Calculated properties

According to DFT-LDA, polar orthorhombic (Pca21) HfO$_2$ with Sc on 12.5% of the cation sites and compensating vacancies on 3.12% of the O sites ((001) film at 0% biaxial strain, one quasi-random Hf28Sc4O62 cell, uniform polarization reversal with oxygen crossing the cation planes, through Pbcm) (remark: not checked against measurements) has a ferroelectric switching energy barrier of 156.3 meV per formula unit, a total energy change on polarization reversal with the dopant configuration frozen of 6.7 meV per formula unit and a half of the polarisation reversal 2P_s along the c-axis of 70.1 μC/cm². According to DFT-LDA, polar orthorhombic (Pca21) HfO$_2$ with N on 3.12% of the anion sites and compensating vacancies on 1.56% of the O sites ((001) film at 0% biaxial strain, Hf32O61N2 cell, uniform polarization reversal with oxygen crossing the cation planes, through Pbcm) (remark: not checked against measurements) has a ferroelectric switching energy barrier of 180.5 meV per formula unit, a total energy change on polarization reversal with the dopant configuration frozen of 20.8 meV per formula unit and a half of the polarisation reversal 2P_s along the c-axis of 67.1 μC/cm². According to HSE06 on r2SCAN+rVV10 geometries, wurtzite ZnO co-doped with Li (25% of cation sites) and In (25% of cation sites) (stress-free, one quasi-random Zn24Li12In12O48 cell, uniform polarization reversal through the layered hexagonal structure) (remark: not checked against measurements) has a ferroelectric switching energy barrier of 54.0 meV per formula unit. According to HSE06 on r2SCAN+rVV10 geometries, Be-doped wurtzite ZnO with Be on 25% of cation sites ((0001) film at +1% biaxial strain, one quasi-random Zn36Be12O48 cell, lowest unconstrained path found for polarization reversal in 48 formula units) (remark: not checked against measurements) has a ferroelectric switching energy barrier of 44.2 meV per formula unit.